Calculations on monoclinic ordered Ge0.25Si0.75 (#5) (-1.5% isotropic strain within the (001) plane) with Tersoff (force field) yield an elastic strain energy of 4.764 meV per atom and an average in-plane stress (tensile positive) of -2.395 GPa.

Calculations on trigonal Zn2HgCdS4 (#156) (-1.2% isotropic strain within the (0001) plane) with GGA-PBEsol yield an elastic strain energy of 2.462 meV per atom and an average in-plane stress (tensile positive) of -1.352 GPa.